compound, space group, case, functional, result
CsCuF5, "Immm, No. 71", -, MS1, density of states within about 0.2 eV of the Fermi level 0.092 states/eV per atom
MgTaNi2, "P4/mmm, No. 123", -, DFT-LDA, density of states within about 0.2 eV of the Fermi level 0.572 states/eV per atom; mean Fermi velocity 3.865 10⁵ m/s
PdCuSi2, "P4/mmm, No. 123", -, r2SCAN meta-GGA, "density of states within about 0.2 eV of the Fermi level 0.374 states/eV per atom; Drude plasma energy (mean over directions) 8.188 eV; Drude plasma energy (in the basal plane) 8.216 eV; Drude plasma energy (along c) 8.133 eV; resistivity times mean free path, ρλ (mean over directions) 7.032 10⁻¹⁶ Ω m²; resistivity times mean free path, ρλ (in the basal plane) 6.929 10⁻¹⁶ Ω m²"
TiVGe, "Pmm2, No. 25", -, WC, density of states within about 0.2 eV of the Fermi level 0.734 states/eV per atom
Li2Hg2PSb, R3m, on the lattice of Li2Cd2PSb, HSE06 hybrid DFT, density of states within about 0.2 eV of the Fermi level 0.034 states/eV per atom
LaScPt2, "Amm2, No. 38", -, optB86b-vdW, density of states within about 0.2 eV of the Fermi level 0.711 states/eV per atom; mean Fermi velocity 3.884 10⁵ m/s
Ru2CoCu, "R-3m, No. 166", -, r2SCAN meta-GGA, density of states within about 0.2 eV of the Fermi level 1.021 states/eV per atom; mean Fermi velocity 3.931 10⁵ m/s; spin polarisation near the Fermi level 2.69 %; largest spin moment on one atom 1.930 μB
Ta3Nb2, "I4/mmm, No. 139", -, DFT-LDA, density of states within about 0.2 eV of the Fermi level 1.510 states/eV per atom